WCr (Imma)
functional: OFR2
remark: doubtful: it includes the strain energy of another functional's geometry
formation energy: 0.09 eV/atom

D019 SnTi$_3$ (P6$_3$/mmc)
functional: BLYP
remark: doubtful: it includes the strain energy of another functional's geometry
formation energy: -0.16 eV/atom

NbMo$_2$TiTe$_4$Se$_4$ (Pm)
functional: rev-vdW-DF2
formation energy: -0.57 eV/atom

Hf3S4Se2 (P31m)
functional: r2SCAN+D3(BJ)
formation energy: -1.78 eV/atom

Ti2NbPd8 (C2/m)
functional: PBEsol
formation energy: -0.56 eV/atom

Al$_5$Ni$_2$Ti (I4/mmm)
functional: r2SCAN+rVV10
formation energy: -0.57 eV/atom

PbSn$_2$Ti$_3$Zr$_3$ (P$\bar{6}$2m)
functional: HSE06
formation energy: -0.42 eV/atom

MgSeO3 (Pnma)
functional: HSE06
formation energy: -1.66 eV/atom
measured: MgSeO3 (phase not stated): formation enthalpy -899.75 kJ/mol (298 K)

Zr6C5O (C2/m)
functional: r²SCAN
formation energy: -1.43 eV/atom

SnCaBaAs$_2$ (Cmc2$_1$)
functional: HSE06
formation energy: -0.97 eV/atom

Au$_4$Pt$_5$ (I4/mmm)
functional: LDA
remark: doubtful: it includes the strain energy of another functional's geometry
formation energy: 0.09 eV/atom

BiNb$_2$Sc$_2$As (Cmcm)
functional: SevenNet-l3i5 (machine-learned potential)
formation energy: -0.54 eV/atom

Mg$_4$CaBa$_3$P$_4$H$_4$ (I4mm)
functional: vdW-DF3-opt2
remark: doubtful: it includes the strain energy of another functional's geometry
formation energy: -0.86 eV/atom

CuAg$_6$ (R$\bar{3}$)
functional: vdW-DF2
remark: doubtful: it includes the strain energy of another functional's geometry
formation energy: 0.15 eV/atom

W$_2$S$_5$O (I4/mmm)
functional: TPSS
remark: doubtful: it includes the strain energy of another functional's geometry
formation energy: -0.25 eV/atom

YScAgCu (P4mm)
functional: LDA
remark: doubtful: it includes the strain energy of another functional's geometry
formation energy: -0.26 eV/atom

ZrNi2Si (P63/mmc)
functional: MACE-MPA-0 (machine-learned potential)
formation energy: -0.76 eV/atom

Sn$_4$GeSSe$_9$ (Cm), 2D sheet, layer count 1
functional: HSE06+D3(BJ)
remark: doubtful: it includes the strain energy of another functional's geometry
formation energy: -0.27 eV/atom

Hf5ZrIr4Cu2 (C2/m)
functional: PBEsol
remark: doubtful: it relaxed to a cell whose proportions differ from the given one's by over 8%
formation energy: -0.67 eV/atom

AgCl (R3m)
functional: WC
remark: doubtful: it includes the strain energy of another functional's geometry
formation energy: -0.41 eV/atom
measured: AgCl (Fm-3m): formation enthalpy -30.4 kcal/mol, or -0.659 eV/atom (298 K)

Al$_4$Pt$_5$Cu$_3$Ru$_2$ (Amm2)
functional: r²SCAN
formation energy: -0.30 eV/atom

BiYLa (P4/nmm)
functional: LDA
remark: doubtful: it includes the strain energy of another functional's geometry
formation energy: -0.77 eV/atom

RhTi$_2$ (I4/mmm)
functional: r²SCAN
formation energy: -0.68 eV/atom

PdLi$_2$Br$_6$ (P$\bar{3}$1m)
functional: rVV10
formation energy: -1.11 eV/atom